Calculated properties

Y$_4$BiTe$_2$Se (P2/m) was studied in r2SCAN+rVV10, where its bulk modulus B equals 68 GPa.